When the (110) surface plane of orthorhombic Ga$_2$AlN$_3$ (C222$_1$, no. 20) (12.7 Å slab) is calculated with DFT-LDA, the E$_{vac}$ − E$_{CBM}$ is 5.8 eV.